Computed values

crystal; symmetry; system; method; remark; result
ScGaN2; P3m1; +2% biaxial strain in the (11-20) plane, other dimensions held; PET-OMAD-S (machine-learned potential); -; "energy relative to the unstrained structure 10.65 meV per atom; average in-plane stress (σxx + σyy)/2 (tensile > 0) 6.446 GPa"
Cu3Ge; P-6m2; -0.75% biaxial strain in the (0001) plane; DFT (PBEsol); doubtful; energy relative to the unstrained structure 1.052 meV per atom
SrCaHf2O6; I-42m, No. 121; biaxial ε∥ = -1.2%, (001) plane; r2SCAN meta-GGA; -; "energy relative to the unstrained structure 3.892 meV per atom; average in-plane stress (σxx + σyy)/2 (tensile > 0) -3.979 GPa"
WCr3O12; Pm; +2.4% biaxial strain in the (001) plane; rev-vdW-DF2; -; "energy relative to the unstrained structure 3.772 meV per atom; average in-plane stress (σxx + σyy)/2 (tensile > 0) 2.228 GPa"
fcc silver; -; +1.5% uniaxial deformation along [110]; DFT (PBEsol); doubtful; energy relative to the unstrained structure -0.067 meV per atom
SnGeO4; -; 2D slab, +1.6% uniaxial strain along the shortest lattice vector; DFT (PBEsol); -; "energy relative to the unstrained structure 2.635 meV per atom; in-plane uniaxial stress (+ tensile, − compressive) 2.067 N/m"
Hf4SSe6Te; Pm; +2.4% biaxial strain in the (001) plane, other dimensions held; PBE+D3(BJ); -; "energy relative to the unstrained structure 10.55 meV per atom; average in-plane stress (σxx + σyy)/2 (tensile > 0) 2.747 GPa"
HfS2 (hafnium disulfide); -; 2D slab, +1% uniaxial strain along the shortest lattice vector; DFT (PBE); -; "energy relative to the unstrained structure 0.911 meV per atom; in-plane uniaxial stress (+ tensile, − compressive) 0.751 N/m"
W5Mo2; Fmmm, No. 69; biaxial ε∥ = +2.25%, (100) plane; SevenNet-0 (machine-learned potential); -; "energy relative to the unstrained structure 12.61 meV per atom; average in-plane stress (σxx + σyy)/2 (tensile > 0) 5.423 GPa"
Sr2TiSnO6; I4/m, No. 87; uniaxial [001] strain of +1.5%, laterally clamped; rigid-ion Morse (force field); doubtful; "energy relative to the unstrained structure 2.246 meV per atom; uniaxial stress (tension positive) 3.649 GPa"
NaNO2; Imm2; -1.2% biaxial strain in the (100) plane; PBE+D4; -; "energy relative to the unstrained structure 0.813 meV per atom; average in-plane stress (σxx + σyy)/2 (tensile > 0) -0.801 GPa"
Ti2CoNiGe2; Pmn21, No. 31; biaxially strained by +2.4% in the (001) plane, cell otherwise fixed; PET-OMat-S (machine-learned potential); -; "energy relative to the unstrained structure 15.26 meV per atom; average in-plane stress (σxx + σyy)/2 (tensile > 0) 6.944 GPa"
RuCo3Si4; R3, No. 146; +1% uniaxial deformation along [1-100]; SevenNet-0 (machine-learned potential); -; "energy relative to the unstrained structure 0.673 meV per atom; uniaxial stress (tension positive) 1.860 GPa"
Ba4ScSbTa2O12; P4/mmm; +2% uniaxial strain along [110], other dimensions held; DFT (PBEsol); doubtful; energy relative to the unstrained structure 5.136 meV per atom
In3GaSbAs3; Pmm2, No. 25; biaxial ε∥ = +2%, (001) plane; r2SCAN meta-GGA; -; "energy relative to the unstrained structure 5.443 meV per atom; average in-plane stress (σxx + σyy)/2 (tensile > 0) 1.478 GPa"
double perovskite barium zinc tungstate; -; -2.4% uniaxial deformation along [110]; PET-MAD-S 1.6+D3(BJ) (machine-learned potential); -; "energy relative to the unstrained structure 4.710 meV per atom; uniaxial stress (tension positive) -4.787 GPa"